{"formula": "intermetallic WPt2", "sg": "Immm", "case": "Al_Pt center, 1/18 substitution", "xc": "r²SCAN", "mean density of states in a window of roughly ±0.4 eV centred on E_F [states/eV per atom]": 0.511}